the transition state of the gas-phase ligand exchange TaCl5 + SiH3N(CH3)2 → Ta(N(CH3)2)Cl4 + SiH3Cl, singlet path / ωB97X-D3(BJ) / distance between the Ta and Cl atoms of the bond being broken 2.60 Å / Mayer bond order for the Ta-Cl bond being cleaved 0.47 / distance between the Si and N atoms of the bond being broken 2.26 Å / Mayer bond order for the Si-N bond being cleaved 0.38 / r(Ta–N) for the bond being formed 2.11 Å / Ta–N Mayer bond order (forming bond) 0.76
gas-phase TS for protolytic formation of Ta(NH2NH)Cl4 from TaCl5 and N2H4 with release of HCl, singlet PES, step 1/2 / ωB97X-D3(BJ) / Ta–Cl distance (bond broken in the reaction) 3.68 Å / Mayer bond order (MBO) of the Ta–Cl bond cleaved during the reaction 0.13 / H–N distance (bond broken in the reaction) 1.06 Å / Mayer bond order (MBO) of the H–N bond cleaved during the reaction 0.81 / Ta–N distance (bond formed in the reaction) 2.19 Å / Mayer bond order of the new Ta–N bond made by the reaction 1.21
the transition state of the gas-phase ligand exchange TaCl5 + Al(N(CH3)2)3 → Ta(N(CH3)2)Cl4 + Al(N(CH3)2)2Cl, singlet path, step 2 of 2 / ωB97X-D3(BJ) / Ta–Cl distance (bond broken in the reaction) 2.52 Å / Mayer bond order (MBO) of the Ta–Cl bond cleaved during the reaction 0.64 / Al–N distance (bond broken in the reaction) 2.26 Å / Mayer bond order (MBO) of the Al–N bond cleaved during the reaction 0.41 / Ta–N distance (bond formed in the reaction) 2.07 Å / Mayer bond order of the new Ta–N bond made by the reaction 0.85
gaseous TaCl2⁺, triplet, cation of: tantalum dichloride / ωB97X-D3(BJ) / Ta–Cl distance (center to ligand) 2.198 Å / angle Cl-Ta-Cl 122 degrees
Ta(CH3)3Cl2···SiH2 reactant complex on the gas-phase insertion pathway to Ta(SiH2Cl)(CH3)3Cl, S = 0 / ωB97X-D3(BJ) / Ta–Cl distance (bond broken in the reaction) 2.55 Å / Mayer bond order (MBO) of the Ta–Cl bond cleaved during the reaction 0.55 / Ta–Si distance (bond formed in the reaction) 3.18 Å / Mayer bond order of the new Ta–Si bond made by the reaction 0.23 / Si–Cl distance (bond formed in the reaction) 2.27 Å / Mayer bond order of the new Si–Cl bond made by the reaction 0.70
pre-reactive complex for gas-phase ligand exchange between TaCl5 and AlH(CH3)2 to form TaHCl4 and Al(CH3)2Cl, S = 0 / ωB97X-D3(BJ) / Ta–Cl distance (bond broken in the reaction) 2.54 Å / Mayer bond order (MBO) of the Ta–Cl bond cleaved during the reaction 0.57 / Al–H distance (bond broken in the reaction) 1.58 Å / Mayer bond order (MBO) of the Al–H bond cleaved during the reaction 0.97 / Ta–H distance (bond formed in the reaction) 4.03 Å / Mayer bond order of the new Ta–H bond made by the reaction 0.00
gaseous TaCl2(OH), name: dichloro(hydroxo)tantalum / ωB97X-D3(BJ) (remark: a ground state's spin is unsure) / Ta–Cl distance (center to ligand) 2.272 Å / Ta–O distance 1.838 Å / angle Cl-Ta-Cl 120 degrees / bond angle ∠(Cl–Ta–O) 120 degrees
gaseous TaClBr⁺, triplet, cation of: bromochlorotantalum / ωB97X-D3(BJ) / Ta–Cl distance 2.198 Å / Ta–Br distance 2.336 Å / bond angle ∠(Br–Ta–Cl) 121 degrees
gas-phase formation of TaClF4 and TiCl3F from TaF5 and TiCl4 via ligand exchange / ωB97X-D3(BJ) / distance between the newly bonded Ta and Cl atoms in the first product 2.27 Å / Mayer bond index for the Ta-Cl bond formed in the first product 1.19 / Hirshfeld atomic charge of tantalum in product 1 0.93 e / newly formed Ti–F bond distance in product 2 1.73 Å / Mayer bond order of the new Ti-F bond in the second product 1.03 / Hirshfeld atomic charge of Ti in the second reaction product 0.52 e
gaseous TaCl2I⁺, doublet, cation of: dichloroiodotantalum / ωB97X-D3(BJ) / Ta–Cl distance (center to ligand) 2.207 Å / Ta–I distance 2.519 Å / angle Cl-Ta-Cl 122 degrees / bond angle ∠(Cl–Ta–I) 119 degrees
pre-reactive complex for gas-phase ligand exchange between TaCl5 and SiH(CH3)3 to form TaHCl4 and SiCl(CH3)3, S = 0 / ωB97X-D3(BJ) / Ta–Cl distance (bond broken in the reaction) 2.33 Å / Mayer bond order (MBO) of the Ta–Cl bond cleaved during the reaction 1.10 / Si–H distance (bond broken in the reaction) 1.52 Å / Mayer bond order (MBO) of the Si–H bond cleaved during the reaction 0.58 / Ta–H distance (bond formed in the reaction) 1.98 Å / Mayer bond order of the new Ta–H bond made by the reaction 0.30
silylation channel of the gas-phase TaCl5 + Si2H6 reaction leading to Ta(SiH3)Cl4 + SiH3Cl / ωB97X-D3(BJ) / length of the reacting Ta–Cl bond in the first reactant 2.27 Å / Mayer bond index for the Ta-Cl bond that reacts in the first reactant 1.22 / Hirshfeld atomic charge on tantalum in reactant 1 0.61 e / length of the reacting Si–Si bond in the second reactant 2.33 Å / Mayer bond order of the reacting Si–Si bond in the second reactant 0.95 / Hirshfeld charge of the reacting Si atom in the second reactant 0.2 e